First-principles data

Formula	Space group	Theory	Result
KCoMoCl6	C2	r2SCAN+U+rVV10	Co local moment 2.67 μ_B; Mo local moment -2.15 μ_B
Na4U3S8	R-3m	r2SCAN+rVV10	U local moment 1.92 μ_B
SrPaMo2O8	I-4	r2SCAN+U	Pa local moment 0.19 μ_B
TaNiO4	I4_1md, No. 109	r2SCAN+U	Ni local moment 1.17 μ_B
AuNi2Fe	I4/mmm, No. 139	r²SCAN	Fe local moment 3.25 μ_B; Ni local moment 0.68 μ_B; Au local moment 0.06 μ_B
Ba2RhTiO6	Fm-3m	r²SCAN	Rh local moment 0.46 μ_B; Ti local moment -0.04 μ_B; O local moment 0.08 μ_B
Ir2Ni2Co3	C2/m, No. 12	r²SCAN	Ni local moment 0.83 μ_B; Ir local moment 0.51 μ_B
Mg2MnAu8	C2/m	r²SCAN	Mn local moment 4.33 μ_B